First-principles data

| Crystal | Space group | Theory | Remark | Total magnetic moment per atom [Bohr magnetons per atom] |
|---|---|---|---|---|
| Na3Ag3Bi2 | R-3m, no. 166 | r2SCAN+rVV10 | - | 0.00 |
| ReRh2Ir | P4mm, no. 99 | r2SCAN | - | 0.00 |
| Rb2Zn3O4 | C2/c, no. 15 | r2SCAN+rVV10 | - | 0.00 |
| UTaO5F | P21/c, no. 14 | r2SCAN+rVV10 | - | 0.00 |
| Y2Ni2I | P63/mmc, no. 194 | r2SCAN | the magnetic order is undecided | 0.03 |
| Re4Ga5Si3 | P4mm, no. 99 | r2SCAN | - | 0.00 |
| DyNiGe2 | Cmcm, no. 63 | r2SCAN | 4f moments left out | 0.00 |
| CsSbO3 | R-3, no. 148 | rev-vdW-DF2 | - | 0.00 |
| TbRhPb | P-62m | r2SCAN | 4f moments left out | 0.00 |
| Mg2GaSbO6 | R3, no. 146 | r2SCAN | - | 0.00 |
| ScZrTe4 | P2/m | r2SCAN+rVV10 | - | 0.00 |
| cubic NiAs2 | - | r2SCAN | - | 0.00 |
| orthorhombic Ni2Si | - | r2SCAN | - | 0.00 |
| K2BaTe2 | C2/m, no. 12 | r2SCAN+rVV10 | - | 0.00 |
| Tb2ThNi2 | C2/m, no. 12 | BEEF-vdW | 4f moments left out | 0.00 |
| MgZn2N2 | C2/c, no. 15 | r2SCAN | - | 0.00 |
| BaSrFe2O6 | P4/mmm | r2SCAN | the magnetic order is undecided | 0.80 |
| TaCo2Ni | P4/mmm, no. 123 | r2SCAN | - | 0.22 |
| USb2 | P4/nmm, no. 129 | r2SCAN | - | 0.00 |
| Li4IrRe3O8F16 | Pmm2, no. 25 | r2SCAN+rVV10 | the magnetic order is undecided | 0.06 |
| TiV2C | P4/nmm, no. 129 | r2SCAN+rVV10 | - | 0.00 |
| Ta3N5 | C2/m, no. 12 | r2SCAN | - | 0.00 |
| PdPtCu | I4mm | r2SCAN | - | 0.00 |
| ZrGa2 | Imma, no. 74 | r2SCAN | - | 0.00 |
| GdCuOSe | P4/nmm, no. 129 | r2SCAN | - | 0.00 |
| LiLuS2 | R-3m, no. 166 | r2SCAN | - | 0.00 |
| TaIrTe4 | Pmn21, no. 31 | r2SCAN+rVV10 | - | 0.00 |
| Tl8Sm7InSe16 | R-3m, no. 166 | r2SCAN+rVV10 | 4f moments left out | 0.00 |
| Hg7In2Te10 | P-4m2, no. 115 | PBE | - | 0.00 |
| ScAu2Ga | Fm-3m, no. 225 | r2SCAN+rVV10 | - | 0.00 |
| Ag2ZnBr4 | Fd-3m, no. 227 | r2SCAN+rVV10 | - | 0.00 |
| Co2Ni3Ga4 | P-31m | r2SCAN | - | 0.03 |